First-principles data

Task: estimate the rev-vdW-DF2 result for an isolated sheet of TaSnS2Se2 [Pm] (2-layer slab).
Answer: density of states within about 0.2 eV of the Fermi energy 0.392 states/eV per atom

Task: estimate the r2SCAN+rVV10 result for a (0 0 1)-oriented ZrSi2 surface [Cmcm] (5.5 Å thick) (remark: doubtful).
Answer: density of states within about 0.2 eV of the Fermi energy 0.434 states/eV per atom

Q: What does DFT-PBEsol give for the (010) surface of Pt2AuAg [C2/m] (8.4 Å film)?
A: The density of states within about 0.2 eV of the Fermi energy is 0.804 states/eV per atom.

Q: What does vdW-DF-C09 give for a slab model of the (110) surface of CoSi2 (approximately 9 Å thick, with V on the outermost Si sites)?
A: The density of states within about 0.2 eV of the Fermi energy is 0.746 states/eV per atom.

Task: estimate the rev-vdW-DF2 result for an isolated sheet of NbWMoS6 [Cm] (1 monolayer).
Answer: density of states within about 0.2 eV of the Fermi energy 0.340 states/eV per atom

Q: What does DFT-PBEsol give for a (10-10)-oriented In2AlP3 surface [P-3m1] (9.8 Å thick)?
A: The density of states within about 0.2 eV of the Fermi energy is 0.278 states/eV per atom.

Q: What does DFT-PBEsol give for a (11-20)-oriented TaNbC surface [P3m1] (7.8 Å thick)?
A: The density of states within about 0.2 eV of the Fermi energy is 0.622 states/eV per atom.

Task: estimate the DFT-PBE result for the (001) surface of MnS2 [Pa-3] (8.2 Å film) (remark: doubtful).
Answer: density of states within about 0.2 eV of the Fermi energy 0.404 states/eV per atom, spin polarization near EF 8.09 % and maximum atom-resolved spin moment 2.694 μB